According to hybrid DFT (HSE06), Zr2Nb2SnGe (space group Cmcm) has a formation energy per atom of -0.6 eV per atom.
According to hybrid DFT (HSE06), Li2CaCd2Te4 (space group C2/m) (remark: doubtful: it includes the strain energy of another functional's geometry) has a formation energy per atom of -0.9 eV per atom.
At the PET-OMAD-S (machine-learned potential) level, Ruddlesden–Popper O₁₀Sr₄Ti₃ ((001) plane strained biaxially by +1%, remaining dimensions unchanged) shows a strain energy of 2.757 meV per atom and a mean biaxial stress (tension positive) of 3.486 GPa.
At the DFT (LDA) level, intermetallic Hf₂Zr₃In (space group P4/mmm) shows a density of states within about 0.2 eV of the Fermi energy of 1.288 states/eV per atom.
At the r²SCAN+rVV10 level, HfNiC (space group P-62m) shows a formation energy per atom of -0.4 eV per atom.
At the hybrid DFT (HSE06) level, ordered GeS₀.₂Se₀.₄Te₀.₄ (space group Cm) shows a formation energy per atom of -0.1 eV per atom.
At the DFT (PBEsol) level, ZrNbMoCu (space group F-43m) shows a cell volume per atom of 16 Å³ per atom.
According to SCAN+rVV10, rubidium lithium zirconium fluoride (RbLiZrF₆) (space group P312) (at the lattice parameters of CsLiZrF₆) has a computed band gap Eg of 7.8 eV.
According to HISS, Sc4C3 (space group I-43d) has a cell volume per atom of 13 Å³ per atom.
According to DFT (r2SCAN), kesterite Cu₂S₄SnZn (uniaxial strain ∥ [001]: +3%, transverse dimensions constant) has a strain energy of 5.611 meV per atom and a stress along the uniaxial loading direction (positive for tension) of 2.978 GPa.
According to HSEsol, AsLaSb (space group P6̄m2) has a computed band gap Eg of 0.0 eV.
According to PET-MAD-S 1.6 (machine-learned potential), scandium thallium indium sulfide (Sc₃Tl₂InS₆) (space group C2/m) has a cell volume per atom of 23 Å³ per atom.
At the revTPSS level, ordered AlP₀.₅Sb₀.₅ (space group R3m) shows a cell volume per atom of 25 Å³ per atom.
At the DFT (LDA) level, intermetallic CaLaPdZn (space group F4̄3m) shows a computed band gap Eg of 0.0 eV.
At the SevenNet-l3i5 (machine-learned potential) level, zirconium iron silicide (ZrFe₂Si₂) (space group I4/mmm) (at the lattice parameters of GdFe₂Si₂) (remark: without LO-TO splitting) shows an ω_max(Γ) of 372 1/cm.
According to DFT (PBEsol), PdB (space group Cmcm) has a density of states within about 0.2 eV of the Fermi energy of 0.332 states/eV per atom, an average Fermi velocity of 5.574 10⁵ m/s, an unscreened plasma energy averaged over polarisation directions of 5.673 eV and a bulk resistivity × MFP, directional mean of 10.26 10⁻¹⁶ Ω m².